{"formula": "TaTe2", "sg": "R-3m", "case": "+1.5% uniaxial strain along [11-20]", "xc": "LDA", "remark": "without LO-TO splitting", "highest-frequency Γ mode without LO–TO splitting [1/cm]": 218}
{"formula": "MnTe2Zn", "sg": "No. 8", "xc": "rev-vdW-DF2+U", "largest local spin magnetic moment μ_spin [Bohr magnetons]": 4.525}